DFT results

Formula & Space group & System & Functional & Remark & Isotropic ¹⁷⁷Hf hyperfine coupling a [MHz] & Axial ¹⁷⁷Hf hyperfine coupling b (A∥ = a + 2b) [MHz] \\
\hline
monoclinic HfO2 & P21/c & Ba on Hf's site next to F on O's site, charge 0, spin 1/2, on the O site with 3 Hf at a mean 2.08 Å, about C1 symmetry, nucleus: Hf with 7 O at 2.00 to 2.76 Å, 2.76 Å from the atom with the most spin & r2SCAN on HSE06 geometries & this charge is never the stable one; the isotropic part lacks core polarization & -14.5 & 0.30 \\